formula & case & functional & remark & total electron-impact ionization cross section at 15 eV [Å²] & total electron-impact ionization cross section at 20 eV [Å²] & total electron-impact ionization cross section at 30 eV [Å²] & total electron-impact ionization cross section at 50 eV [Å²] & total electron-impact ionization cross section at 70 eV [Å²] & total electron-impact ionization cross section at 100 eV [Å²] \\
\hline
gaseous HCOF & name: formyl fluoride & binary-encounter-Bethe (BEB) theory on G0W0 levels//ωB97X-D3(BJ) & not checked against measurements & 0.118 & 0.713 & 2.12 & 3.65 & 4.27 & 4.52 \\